DFT results

r2SCAN gives Zr3Ti (P63/mmc) a states at the Fermi level of 0.82 per eV per atom. r2SCAN predicts that HfRh4Zn3 (R-3m) has a shear modulus of 75.9 GPa, a Young's modulus of 202 GPa, a Poisson ratio of 0.33, a density of 11.5 g/cm³, a hydrostatic bulk modulus of 196 GPa and a universal anisotropy index of 0.47. r2SCAN gives Mg8Pt2Ag (C2/m) an interband ε2 (0.5 eV) of 111, an interband ε2 (0.75 eV) of 59, an interband ε2 (1 eV) of 48, an interband ε2 (1.25 eV) of 33, an interband ε2 (1.5 eV) of 25 and an interband ε2 (2 eV) of 13. r2SCAN+U+rVV10 gives CsRbMnBr4 (P21/m) an electrons per atom (filled shells, Cs 5p) of 6.0, a band centre from the valence band top (filled shells, Cs 5p) of -7.11 eV, an electrons per atom (filled shells, Rb 4p) of 6.0, a band centre from the valence band top (filled shells, Rb 4p) of -9.74 eV, an electrons per atom (filled shells, Mn 3d) of 5.2 and a band centre from the valence band top (filled shells, Mn 3d) of -2.99 eV. r2SCAN+rVV10 predicts that Ag4Hg3Sn2Se9 (P1) has an elastic constant (C45) of 1.5 GPa, an elastic constant (C46) of 5.3 GPa and an elastic constant (C56) of 0.5 GPa. r2SCAN predicts that C14 SrMg2 (P6_3/mmc) has a bulk modulus of 27 GPa. r2SCAN shifted to the HSE06 gap predicts that CsNa2BN2 (I4/mmm) has a refractive index at 589 nm (across c) of 1.86 and a refractive index at 589 nm (along c) of 2.02. r2SCAN+U predicts that MnIn(BO3)2 (P-1) has a field gradient Vzz (Mn) of -4.84 ×10²¹ V/m², a field gradient's asymmetry (Mn) of 0.16, a quadrupole coupling size (Mn) of 38.6 MHz, a highest NQR line (Mn) of 11.5 MHz, a field gradient Vzz (In) of -10.0 ×10²¹ V/m² and a field gradient's asymmetry (In) of 0.19. r2SCAN+rVV10 gives Rb2PmUTe4 (P2/m) a nearest neighbours (Pm–Te) of 3.17 Å, a nearest neighbours (U–Te) of 3.19 Å and a nearest neighbours (Rb–Te) of 3.62 Å. r2SCAN+U gives K2PbUBr8 (P2/m) a field gradient Vzz (K) of 1.52 ×10²¹ V/m², a field gradient's asymmetry (K) of 0.56, a quadrupole coupling size (K) of 2.21 MHz, a highest NQR line (K) of 1.16 MHz, a field gradient Vzz (Pb) of -38.1 ×10²¹ V/m² and a field gradient's asymmetry (Pb) of 0.23. r2SCAN+U predicts that MnTaO3F (P-1) has a net moment of 0.00 μB/atom. r2SCAN gives Ba2Pd6AgB (R-3m) a permittivity at 633 nm (ε1) of 0.08 and a permittivity at 633 nm (ε2) of 22. r2SCAN gives MgRh2Al3 (Cmcm) an absorption of a small sphere in water (400 to 700 nm) of 32 μm²/μm³ and an absorption of a small sphere in water (700 to 1350 nm) of 8.7 μm²/μm³. r2SCAN gives Rb3Lu(PO4)2 (P-3m1) a density of 4.63 g/cm³. r2SCAN gives MgScSe2 (R-3m) a mean Bader charge (Mg) of 1.69 e, a mean Bader charge (Sc) of 1.58 e and a mean Bader charge (Se) of -1.63 e. r2SCAN+rVV10 predicts that NaSrHoBr6 (P-31c) (remark: 4f levels left out) has an energy above hull of 23 meV/atom and a density of 4.20 g/cm³. r2SCAN+rVV10 predicts that C16H14Cl3N3O (P-1) has an energy above hull of 288 meV/atom, a cohesive energy of 4.93 eV/atom and a density of 1.59 g/cm³. r2SCAN predicts that La2YAu2Zn2Si4 (Immm) has a permittivity at 633 nm (ε1) of 4.9 and a permittivity at 633 nm (ε2) of 17. HSE06 predicts that Tl2IrBr2F4 (C2/m) has a sizes of the largest moments within atomic spheres (Ir) of 0.54 μB. r2SCAN predicts that Ca3Pt6Si2 (Im-3m) has a bulk over shear modulus of 2.10, a longitudinal sound speed of 4.49 km/s, a transverse sound speed of 2.42 km/s, a mean sound speed of 2.70 km/s, a Debye temperature of 303 K and a minimum lattice thermal conductivity of 0.74 W/(m K). r2SCAN predicts that Ag4Ga (I4/m) has a permittivity at 633 nm (ε1) of -16 and a permittivity at 633 nm (ε2) of 9.1. r2SCAN+U gives Mg2MnPuO6 (R3) a net moment of 0.70 μB/atom. r2SCAN gives Ba3Ag4Sn2 (C2/m) an absorption of a small sphere in water (400 to 700 nm) of 33 μm²/μm³ and an absorption of a small sphere in water (700 to 1350 nm) of 5.6 μm²/μm³. r2SCAN gives Na2Ho2B2TeO10 (P2_1/c) a mean Bader charge (Na) of 0.89 e, a mean Bader charge (Ho) of 2.26 e, a mean Bader charge (B) of 2.41 e, a mean Bader charge (Te) of 3.43 e and a mean Bader charge (O) of -1.46 e.